Simulation summary

At the r²SCAN level, Ag4Pd5 (space group I4/m) shows a mean atomic volume of 16.0 Å³ per atom.